Simulation summary

Crystal & Space group & Method & Result \\
\hline
tetragonal Sr$_2$Sc$_4$As$_3$O$_2$ & I4/mmm, no. 139 & r2SCAN meta-GGA & 2p-projected electron count per O site in the occupied bands 5.0; occupied O 2p band centre relative to E$_F$ -6.16 eV \\
triclinic C$_{11}$H$_{12}$ClN$_3$O & P$\bar{1}$, no. 2 & r2SCAN+rVV10 & avg. Bader vol. (C) 9.5 Å3; avg. Bader vol. (H) 5.0 Å3; avg. Bader vol. (O) 19.6 Å3; avg. Bader vol. (N) 13.5 Å3; avg. Bader vol. (Cl) 33.2 Å3 \\